{"formula": "Al6 Ga3 Hf1 Zr2", "sg": "Fmmm", "xc": "MS-PBEl", "remark": "doubtful: the cell isn't fully relaxed", "electronic density of states near the Fermi level (within about 0.4 eV) [states/eV per atom]": 0.319, "mixing enthalpy with respect to I4/mmm HfGaAl₂ and I4/mmm ZrGaAl₂ [meV atom⁻¹]": 0.367}
{"formula": "Ba1 Ge1 In4 Si2", "sg": "P4/mmm", "xc": "optB88-vdW", "cell volume per atom [A^3/atom]": 27.5}
{"formula": "Ba1 Be2 P2", "sg": "P-3m1", "xc": "GGA-PBEsol", "C44 [GPa]": 28.88, "ν (Hill average)": 0.276, "vL (polycrystal) [km/s]": 5.625, "polycrystalline shear wave velocity [km/s]": 3.131, "elastic-constant Debye temperature TD [K]": 394.1}
{"formula": "Cd1 Hg3 Te4", "sg": "R3m", "case": "under an applied pressure of 1 GPa", "xc": "HSE", "cell volume per atom [A^3/atom]": 34.5}